Calculated properties

[MACE-MPA-0 (machine-learned potential)] rhombohedral Sc4PdPt2Ga (space group R-3m, #166): formation energy = -1.01 eV per atom
[OFR2] trigonal WMo5N3 (space group P3m1, #156), (0001) in-plane biaxial strain of +1%: density of states within about 0.2 eV of the Fermi energy = 0.570 states/eV per atom